Calculated properties

DFT-PBEsol gives perovskite BaZrO3 with 6 Zr replaced by Sn in a supercell of 8 formula units (1 SQS cell, stress = 0) (remark: not checked against measurements) an energy of formation from the perovskites, 0.25 BaZrO3 + 0.75 BaSnO3 of -61.1 meV per formula unit.